Calculated properties

GGA-PBE run on TiSiO4 (space group P2) (remark: doubtful) finished: reciprocal of the direction-averaged inverse hole effective mass = 2.212 m₀
GLLB-SC run on Cd1 F3 H5 Mg3 (space group Amm2, no. 38) finished: reciprocal of the direction-averaged inverse hole effective mass = 1.206 m₀
optB88-vdW run on Ge2 S1 Se3 (space group P1, no. 1) (remark: doubtful) finished: reciprocal of the direction-averaged inverse hole effective mass = 3.031 m₀
DFT-LDA run on S1 Se1 W1 (space group P-3m1, no. 164) finished: reciprocal of the direction-averaged inverse hole effective mass = 0.804 m₀
vdW-DF-cx run on Mg2Cd2HgTeSe4 (space group C2) finished: reciprocal of the direction-averaged inverse hole effective mass = 0.276 m₀
LAK run on KNa3Ta2Nb2O12 (space group P-4m2) (remark: doubtful) finished: reciprocal of the direction-averaged inverse hole effective mass = 1.619 m₀
DFT-LDA run on Al1 Ga1 N2 (space group P-4m2, no. 115) finished: reciprocal of the direction-averaged inverse hole effective mass = 0.560 m₀
DFT-LDA run on Ag5PS4 (space group Cmc21) finished: reciprocal of the direction-averaged inverse hole effective mass = 0.694 m₀
GGA-PBE run on As1 Cs2 H4 O8 P1 (space group Pm, no. 6) (remark: doubtful) finished: reciprocal of the direction-averaged inverse hole effective mass = 6.844 m₀
r²SCAN run on Cd1 Mg1 O3 Zn1 (space group P3m1, no. 156) (remark: doubtful) finished: reciprocal of the direction-averaged inverse hole effective mass = 1.129 m₀
GGA-PBEsol run on Al3 Ga1 Li4 O8 (space group C2, no. 5) (remark: doubtful) finished: reciprocal of the direction-averaged inverse hole effective mass = 2.342 m₀
rev-vdW-DF2 run on MgCl2 (space group Pmma) (remark: doubtful) finished: reciprocal of the direction-averaged inverse hole effective mass = 1.307 m₀